Calculated properties

compound	space group	case	functional	remark	result
paratellurite-type TeO₂(101) with a CuAu(101) overlayer	-	-	r2SCAN+rVV10	-	interfacial separation 2.14 angstrom
ZnO(112̄0) [P6₃mc]/BiO₂(100) [C2/c] interface	-	-	r2SCAN+rVV10 with HSE06 band edges	-	VBO (ZnO relative to BiO₂) 0.594 eV; CBO (ZnO relative to BiO₂) 0.806 eV
V(110) on ZrO2(100) (polar orthorhombic hafnia structure)	-	-	r2SCAN+rVV10	this method failed a lab check: a work of adhesion's change between two substrates	interface separation energy 2.89 J/m^2; W_adh (upper limit 2 × metal surface energy) 2.89 J/m^2; Young's contact angle 90.6 degrees
V₂O₅(001) [P2₁/m]/ZnCl₂(100) [Pna2₁] interface	-	-	r2SCAN+rVV10	-	work of separation per unit area 0.218 J/m^2; minimum interfacial distance 2.03 angstrom; potential step due to the interface dipole -0.438 eV
Fm-3m NaF(100) on Fm-3m PbS(100)	-	-	r2SCAN+rVV10	-	work of separation per unit area 0.304 J/m^2; minimum interfacial distance 3.02 angstrom; potential step due to the interface dipole -0.505 eV
Hf3Ti3Ge2B	P-62m	-	r2SCAN meta-GGA	-	formation energy per atom -0.70 eV atom⁻¹
Fm-3m BaSe(100) on R-3m Ba3V2O8(01-12)	-	-	r2SCAN+rVV10	-	work of separation per unit area 0.524 J/m^2; minimum interfacial distance 2.62 angstrom; potential step due to the interface dipole 0.572 eV
CeO₂(110) [Fm3̄m]/BiAlO₃(112̄0) [R3c] interface	-	-	r2SCAN+rVV10	-	minimum interfacial distance 2.14 angstrom
CaF₂(111) [Fm3̄m]/CdF₂(111) [Fm3̄m] interface	-	-	r2SCAN+rVV10	-	work of separation per unit area 1.20 J/m^2; minimum interfacial distance 2.34 angstrom; potential step due to the interface dipole -0.307 eV
ZrN(100) [Fm3̄m]/MoO₂(100) [P4₂/mnm] interface, fit 2	-	-	r2SCAN+rVV10	-	work of separation per unit area 2.15 J/m^2; minimum interfacial distance 2.01 angstrom; ΔΦ (ZrN relative to MoO₂) -4.06 eV
BaAgP(101̄0) [P6₃/mmc]/PbTiO₃(100) [P4mm] interface	-	-	r2SCAN+rVV10 with HSE06 band edges	-	VBO (BaAgP relative to PbTiO₃) 2.38 eV; CBO (BaAgP relative to PbTiO₃) 0.258 eV
Ge/GaAs₀.₆₂₅P₀.₃₇₅ heterojunction (substrate: GaAs(110))	-	-	HSE06 + spin-orbit coupling	this method failed a lab check: barrier for electrons	CBO (GaAs₀.₆₂₅P₀.₃₇₅ relative to Ge) 0.142 eV
Pm-3m ScPt3(100) on P21/c HfO2(111)	-	-	r2SCAN+rVV10	this method failed a lab check: work of separation	work of separation per unit area 1.83 J/m^2
ZrSe₂/WS₂ bilayer	-	-	r2SCAN+rVV10	-	binding energy between the layers 15.8 meV/Å²; interlayer spacing 3.40 angstrom; interface dipole barrier 0.0583 eV
NaLa2CuGa2Ta2O12	P42/n	(100) surface	r2SCAN meta-GGA	-	γ_surf 1.18 J/m^2
In₀.₂₅Ga₀.₇₅As₀.₁₂₅Sb₀.₈₇₅/Al₀.₈₇₅Ga₀.₁₂₅As₀.₁₂₅Sb₀.₈₇₅ heterojunction (substrate: GaSb(001))	-	-	HSE06 + spin-orbit coupling	-	CBO (Al₀.₈₇₅Ga₀.₁₂₅As₀.₁₂₅Sb₀.₈₇₅ relative to In₀.₂₅Ga₀.₇₅As₀.₁₂₅Sb₀.₈₇₅) 0.655 eV; VBO (In₀.₂₅Ga₀.₇₅As₀.₁₂₅Sb₀.₈₇₅ relative to Al₀.₈₇₅Ga₀.₁₂₅As₀.₁₂₅Sb₀.₈₇₅) 0.438 eV; computed Eg(In₀.₂₅Ga₀.₇₅As₀.₁₂₅Sb₀.₈₇₅) 0.361 eV; computed Eg(Al₀.₈₇₅Ga₀.₁₂₅As₀.₁₂₅Sb₀.₈₇₅) 1.45 eV
LiCl(100) [Fm3̄m]/CaGeN₂(001) [I4̄2d] interface, fit 2	-	-	r2SCAN+rVV10	-	work of separation per unit area 0.778 J/m^2; minimum interfacial distance 1.95 angstrom; potential step due to the interface dipole 0.298 eV
monoclinic HfO2	P21/c	-	G₀W₀@r2SCAN	-	computed difference between the direct and fundamental G0W0 band gaps without excitonic effects 0.08 eV
RuO₂(100) [P4₂/mnm]/TiSb₂(110) [I4/mcm] interface	-	-	r2SCAN+rVV10	-	work of separation per unit area 3.51 J/m^2; minimum interfacial distance 1.80 angstrom; ΔΦ (RuO₂ relative to TiSb₂) 1.02 eV
TiH₂(101) [I4/mmm]/AlGaN₂(100) [Pmc2₁] [wurtzite (11-20)] interface, fit 4	-	-	r2SCAN+rVV10 with HSE06 band edges	this method failed a lab check: a barrier's change between two metals on one substrate	n-type Schottky barrier height 1.89 eV; p-type Schottky barrier height 2.50 eV
Fm-3m KI(100) on I4/mmm Ca2ZnN2(001)	-	-	r2SCAN+rVV10 with HSE06 band edges	-	VBO (KI relative to Ca₂ZnN₂) -2.98 eV; CBO (KI relative to Ca₂ZnN₂) 0.137 eV
In(110) [I4/mmm]/RbBr(100) [Fm3̄m] interface	-	-	r2SCAN+rVV10 with HSE06 band edges	this method failed a lab check: a barrier's change between two metals on one substrate	n-type Schottky barrier height 2.50 eV; p-type Schottky barrier height 2.86 eV
NbTi₂AgTe₆	C2/m	-	r2SCAN meta-GGA	-	formation energy per atom -0.59 eV atom⁻¹
In0.875Ga0.125As/In0.6875Al0.3125As0.125P0.875 on In0.75Al0.25As(001)	-	-	HSE06 + spin-orbit coupling	-	CBO (In₀.₆₈₇₅Al₀.₃₁₂₅As₀.₁₂₅P₀.₈₇₅ relative to In₀.₈₇₅Ga₀.₁₂₅As) 0.808 eV; VBO (In₀.₈₇₅Ga₀.₁₂₅As relative to In₀.₆₈₇₅Al₀.₃₁₂₅As₀.₁₂₅P₀.₈₇₅) 0.365 eV; computed Eg(In₀.₈₇₅Ga₀.₁₂₅As) 0.353 eV; computed Eg(In₀.₆₈₇₅Al₀.₃₁₂₅As₀.₁₂₅P₀.₈₇₅) 1.53 eV